Calculated properties

When the Ge_Zr defect in ZrSiO4 [I4_1/amd, no. 141] is calculated with G0W0 from r2SCAN + r2SCAN relaxation energies (remark: the host's gap may be too narrow; not converged with the cell's size; not checked against measurements), the transition level above valence band (0/-2) is 4.12 eV.
We ran HSE06 + a hydrogenic model with r2SCAN's band mass on the Be_Ga defect in ordered Ga0.5Al0.5Sb [P-4m2, no. 115] (atomically ordered alloy) (remark: spin-orbit coupling matters here, and is left out; not checked against measurements) and found that its transition level above valence band (0/-1) is 0.02 eV and its transition level below conduction band (0/-1) is 1.07 eV.
When the Ni_i defect in Si2CN4 [Aea2, no. 41] is calculated with r2SCAN with HSE06 band edges (remark: a lower state may be missing; less sure for a partly filled d or f shell; a charge may not be stable; the host's gap may be too narrow), the transition level above valence band (0/-1) is 3.94 eV, the transition level below conduction band (0/-1) is 1.83 eV, the transition level above valence band (-1/-2) is 4.07 eV and the transition level below conduction band (-1/-2) is 1.70 eV.
When the Mg_Al-H_i associate in alpha-Al2O3 (net spin moment: 0 μB for charge 0, 1 μB for charge -1, metastable defect configuration for charge 0) is calculated with DD-r2SCAN (remark: one charge is never the lowest (negative U)), the transition level above valence band (0/-1) is 7.39 eV and the transition level below conduction band (0/-1) is 2.76 eV.
We ran HISS on the Ga_Si-Ga_Si associate in c-Si (M_tot = 0 μ_B at q = 0, M_tot = 1 μ_B at q = -1) (remark: this method missed its lab check) and found that its transition level above valence band (0/-1) is 0.71 eV and its transition level below conduction band (0/-1) is 0.71 eV.
When the N_O-Y_Hf associate in ordered Hf0.5Zr0.5O2 [Pc, no. 7] (ordered alloy, ground-state structure in each charge state) is calculated with DD-r2SCAN (remark: its two charges lie on unlike sites or axes; not checked against measurements), the transition level above valence band (+3/+2) is 1.73 eV, the pressure coefficient of the transition level's height above the valence band (+3/+2) is -16 meV/GPa and the pressure coefficient of the transition level's depth below the conduction band (+3/+2) is 29 meV/GPa.
We ran hybrid DFT (HSE06) on the P_i defect in B4C [Cm, no. 8] (remark: a lower state may be missing; the host's gap may be too narrow; this method missed its lab check) and found that its transition level above valence band (+3/+1) is 0.50 eV, its transition level below conduction band (+3/+1) is 3.31 eV, its transition level above valence band (+1/0) is 1.25 eV and its transition level below conduction band (+1/0) is 2.56 eV.
We ran DD-RSH-CAM on the W_Hf defect in monoclinic HfO2 [P2_1/c, no. 14] (remark: spin-orbit coupling matters here, and is left out; less sure for a partly filled d or f shell) and found that its transition level above valence band (-1/-3) is 6.18 eV, its transition level below conduction band (-1/-3) is 0.66 eV, its transition level above valence band (-3/-4) is 6.44 eV and its transition level below conduction band (-3/-4) is 0.40 eV.
We ran r2SCAN+rVV10 with HSE06 band edges on the Pb_Cd defect in zincblende CdTe [F-43m, no. 216] (remark: spin-orbit coupling matters here, and is left out; a charge may not be stable) and found that its transition level above valence band (+2/+1) is 0.02 eV and its transition level below conduction band (+2/+1) is 1.55 eV.
When interstitial O in amorphous In-Ga-Zn oxide (In:Ga:Zn = 4:1:1) (at a site where it rests at charge 0 as a peroxide ion, with O bonded to Zn at 2.01 Å, In at 2.21 Å, In at 2.65 Å, and O bonded to In at 2.20 Å, In at 2.26 Å) is calculated with DFT (r2SCAN) (remark: a learned potential made the glass; not checked against measurements, and a related check on crystals missed; one site in one model; includes a lasting rearrangement of the glass), the transition level above valence band (0/-2) is 0.98 eV.
When Se on N's site in Ta3N5 [Cmcm] (on the 8f site with 3 Ta neighbours at a mean 2.01 Å) is calculated with DD-RSH-CAM (remark: an unsure finite-size correction; this method missed its lab check), the transition level above valence band (+5/+3) is 0.77 eV and the transition level below conduction band (+5/+3) is 1.54 eV.
We ran hybrid DFT (HSE06) on C on N's site next to interstitial H in beta-Si3N4 [P63/m] (on the N site with 3 Si neighbours at a mean 1.74 Å, net spin 1 μB at charge -1 and 0 μB at charge -2, in a metastable form at charge -2) (remark: one charge is never the lowest (negative U); the pair isn't bound at some charges) and found that its transition level above valence band (-1/-2) is 5.34 eV and its transition level below conduction band (-1/-2) is 0.43 eV.
We ran hybrid DFT (HSE06) on the Ni_i defect in B-Nb2O5 [C2/c, no. 15] (remark: a lower state may be missing; less sure for a partly filled d or f shell; a charge may not be stable; the host's gap is unsure; this method missed its lab check) and found that its transition level above valence band (+4/+3) is 0.82 eV, its transition level below conduction band (+4/+3) is 3.27 eV, its transition level above valence band (+3/+2) is 1.05 eV, its transition level below conduction band (+3/+2) is 3.04 eV, its transition level above valence band (+2/+1) is 3.87 eV and its transition level below conduction band (+2/+1) is 0.21 eV.
When the Si_i defect in ordered Ga0.875Al0.125As [F-43m, no. 216] (atomically ordered alloy) is calculated with r2SCAN with HSE06 band edges (remark: a charge may not be stable; a lower state may be missing; the guest may have taken a host atom's site; spin-orbit coupling matters here, and is left out; an unsure finite-size correction), the transition level above valence band (+4/+2) is 0.00 eV and the transition level below conduction band (+4/+2) is 1.48 eV.
We ran DD-RSH-CAM on the Sc_Al defect in ordered Ga0.125Al0.875N [Cm, no. 8] (chemically ordered alloy, 2a site, 4 N neighbors, mean bond length 1.90 Å) (remark: less sure for a partly filled d or f shell) and found that its transition level above valence band (+1/0) is 0.23 eV and its transition level below conduction band (+1/0) is 5.76 eV.
When the S_N-V_Al associate in w-AlN (global-minimum configuration found for each charge state) is calculated with DFT (r2SCAN) (remark: not checked against measurements), the transition level above valence band (0/-1) is 1.54 eV, the pressure coefficient of the transition level's height above the valence band (0/-1) is 2 meV/GPa and the pressure coefficient of the transition level's depth below the conduction band (0/-1) is 40 meV/GPa.
When interstitial W in galena (PbS) [Fm-3m] is calculated with hybrid DFT (HSE06) (remark: a lower state may be missing; spin-orbit coupling matters here, and is left out; less sure for a partly filled d or f shell; a charge may not be stable; an unsure finite-size correction; this method missed its lab check), the transition level above valence band (+5/+4) is 0.08 eV and the transition level below conduction band (+5/+4) is 0.72 eV.
We ran DD-RSH-CAM on the Ca_Ga defect in ordered Ga0.25Al0.75P [P-43m, no. 215] (atomically ordered alloy) (remark: not converged with the cell's size; a lower state may be missing; a charge may not be stable; this method missed its lab check) and found that its transition level above valence band (+1/0) is 0.08 eV and its transition level below conduction band (+1/0) is 2.38 eV.
We ran r2SCAN with HSE06 band edges on the Ar_i defect in rhombohedral YOF (remark: a lower state may be missing; the carriers may be the host's own; a charge may not be stable; the host's gap may be too narrow) and found that its transition level above valence band (0/-2) is 6.40 eV and its transition level below conduction band (0/-2) is 0.24 eV.
We ran DFT (r2SCAN) on the Ga_As defect in ZB GaAs (M_tot = 0 μ_B at q = 0, M_tot = 1 μ_B at q = -1) (remark: the spin is unsure; this method missed its lab check) and found that its transition level above valence band (0/-1) is 0.25 eV and its transition level below conduction band (0/-1) is 0.71 eV.
We ran hybrid DFT (HSE06) on the P_Si-S_O associate in α-quartz SiO2 [P3_221, no. 154] (global-minimum configuration found for each charge state) (remark: not checked against measurements) and found that its transition level above valence band (+1/-1) is 5.58 eV, its pressure coefficient of the transition level's height above the valence band (+1/-1) is 85 meV/GPa and its pressure coefficient of the transition level's depth below the conduction band (+1/-1) is 20 meV/GPa.
When the Zn_Si defect in 4H-SiC (Si(h) site, total magnetization 3 μ_B (q = +1) and 2 μ_B (q = 0)) is calculated with hybrid DFT (HSE06) (remark: the spin is unsure), the transition level above valence band (+1/0) is 0.22 eV and the transition level below conduction band (+1/0) is 2.92 eV.
When Ga on Ta's site in ferroelectric LiTaO3 [R3c] is calculated with hybrid DFT (HSE06) (remark: the host's gap is unsure), the transition level above valence band (+3/+2) is 1.26 eV, the transition level below conduction band (+3/+2) is 4.16 eV, the transition level above valence band (+2/-2) is 1.52 eV and the transition level below conduction band (+2/-2) is 3.91 eV.
We ran hybrid DFT (HSE06) on the Pd_Al defect in YAG (Y3Al5O12) [Ia-3d, no. 230] (site 16a, first coordination shell 6 × O, average site–O distance 1.92 Å) (remark: less sure for a partly filled d or f shell; the host's gap may be too narrow) and found that its transition level above valence band (-2/-3) is 5.55 eV and its transition level below conduction band (-2/-3) is 0.74 eV.
When the Sr_Li defect in trigonal LiNbO3 is calculated with hybrid DFT (HSE06) (remark: the host's gap is unsure; this method missed its lab check), the transition level above valence band (+1/0) is 4.57 eV and the transition level below conduction band (+1/0) is 0.56 eV.
We ran hybrid DFT (HSE06) on the Ga_Zr defect in m-ZrO2 (M_tot = 1 μ_B at q = 0, M_tot = 0 μ_B at q = -1) (remark: the same atoms are lower as another defect) and found that its transition level above valence band (0/-1) is 0.82 eV and its transition level below conduction band (0/-1) is 4.47 eV.
When the Cu_Ti defect in ordered PbZr0.5Ti0.5O3 [R3m, no. 160] is calculated with hybrid DFT (HSE06) (remark: less sure for a partly filled d or f shell; the host's gap is unsure; this method missed its lab check), the transition level above valence band (+1/-1) is 0.29 eV and the transition level below conduction band (+1/-1) is 3.63 eV.
When the Rh_Ga defect in luzonite Ga0.75Al0.25As [P-43m, no. 215] (atomically ordered alloy) is calculated with hybrid DFT (HSE06) (remark: less sure for a partly filled d or f shell), the transition level above valence band (+1/0) is 0.40 eV, the transition level below conduction band (+1/0) is 1.27 eV, the transition level above valence band (0/-1) is 0.77 eV and the transition level below conduction band (0/-1) is 0.90 eV.
When the Fe_Al defect in ordered AlSb0.125As0.875 [F-43m, no. 216] (ordered alloy, 16e site, first shell of 3 As and 1 Sb atoms, mean neighbour distance 2.49 Å) is calculated with r2SCAN with HSE06 band edges (remark: less sure for a partly filled d or f shell; this method missed its lab check), the transition level above valence band (0/-1) is 1.16 eV and the transition level below conduction band (0/-1) is 0.49 eV.
When the Bi_Ge-Bi_Ge associate in Ge-I (global-minimum configuration found for each charge state) is calculated with hybrid DFT (HSE06) (remark: the pair may not be bound), the transition level above valence band (+2/0) is 0.43 eV, the pressure coefficient of the transition level's height above the valence band (+2/0) is -12 meV/GPa and the pressure coefficient of the transition level's depth below the conduction band (+2/0) is 62 meV/GPa.
We ran hybrid DFT (HSE06) on the Cu_Ti defect in tetragonal perovskite BaTiO3 (remark: the perfect host is probably unstable at 0 K; not converged with the cell's size; less sure for a partly filled d or f shell; the host's gap is unsure; this method missed its lab check) and found that its transition level above valence band (+1/-2) is 0.53 eV and its transition level below conduction band (+1/-2) is 2.81 eV.
We ran DD-r2SCAN on the Na_Mg-Ti_Mg associate in MgO [Fm-3m, no. 225] (global-minimum configuration found for each charge state) (remark: not checked against measurements) and found that its transition level above valence band (0/-1) is 6.40 eV, its pressure coefficient of the transition level's height above the valence band (0/-1) is 20 meV/GPa and its pressure coefficient of the transition level's depth below the conduction band (0/-1) is 45 meV/GPa.